First-principles data

Q: What does r²SCAN give for tetragonal ZnRuAs in P4/nmm?
A: The formation energy is -0.25 eV per atom.

Task: estimate the MACE-MPA-0 (machine-learned potential) result for rhombohedral BaHfS3 in R-3c.
Answer: formation energy -1.84 eV per atom

Q: What does r²SCAN-L give for tetragonal Ba3Y2S6 in I4/mmm?
A: The formation energy is -2.29 eV per atom.

Task: estimate the vdW-DF-C09 result for monoclinic MoWOF8 in Cm (remark: doubtful: the cells may be in different spin or electronic states, so their differences needn't come from the stated change).
Answer: formation energy -2.60 eV per atom

Q: What does r²SCAN+SOC give for tetragonal Pd8SiGe3 in I4mm?
A: The formation energy is -0.51 eV per atom.

Task: estimate the MS1 result for Au2Cu2SnSb in I4mm.
Answer: formation energy -0.13 eV per atom

Q: What does PET-OMat-S (machine-learned potential) give for tetragonal Ti4IrCu in P4/mmm?
A: The formation energy is -0.41 eV per atom.

Q: What does PET-OMat-S (machine-learned potential) give for Ag5Si in P-62m?
A: The formation energy is 0.11 eV per atom.

Q: What does MS1 give for rhombohedral Sc3N in R-3c (remark: doubtful: it includes the strain energy of another functional's geometry)?
A: The formation energy is -0.86 eV per atom.

Q: What does DFT-LDA give for tetragonal Ag2CdSiTe4 in I-42m (remark: doubtful: it includes the strain energy of another functional's geometry)?
A: The formation energy is -0.08 eV per atom.

Task: estimate the r²SCAN result for ZnWF6 in R-3.
Answer: formation energy -2.44 eV per atom

Q: What does MACE-MPA-0 (machine-learned potential) give for MnNiPtAl in F-43m?
A: The formation energy is -0.58 eV per atom.

Task: estimate the PET-MAD-S 1.6 (machine-learned potential) result for orthorhombic Mg2Hg2TeSe3 in Fmm2.
Answer: formation energy -0.79 eV per atom

Task: estimate the SCAN result for 2H-NbSe2 (remark: doubtful: it includes the strain energy of another functional's geometry).
Answer: formation energy -0.93 eV per atom

Task: estimate the MS2 result for trigonal SrBaNI in P-3m1 (remark: doubtful: it includes the strain energy of another functional's geometry).
Answer: formation energy -1.17 eV per atom

Q: What does GGA-PBEsol give for Hg2Zn3Se4Te in R3m?
A: The formation energy is -0.41 eV per atom.

Q: What does GGA-PBEsol give for monoclinic NaTlTeSe4 in Cm?
A: The formation energy is -0.32 eV per atom.

Q: What does GGA-PBEsol give for tetragonal Au3Sb in I4/mmm?
A: The formation energy is 0.06 eV per atom.

Task: estimate the r²SCAN result for monoclinic Zr3TiSi4 in Pm.
Answer: formation energy -0.92 eV per atom

Task: estimate the optB86b-vdW result for tetragonal CaCoCu2O4 in P4/mmm (remark: doubtful: it includes the strain energy of another functional's geometry).
Answer: formation energy -1.34 eV per atom

Task: estimate the r²SCAN result for tetragonal Ti2MoNi in P4/mmm.
Answer: formation energy -0.27 eV per atom

Q: What does GGA-PBEsol give for orthorhombic Ti3Ru2PtFe3Al3 in Imm2?
A: The formation energy is -0.70 eV per atom.

Q: What does HSE give for EuIn2O4I in P4/mmm?
A: The formation energy is -1.66 eV per atom.

Q: What does MACE-MPA-0 (machine-learned potential) give for trigonal PtCu3Ag2 in P-3m1?
A: The formation energy is 0.03 eV per atom.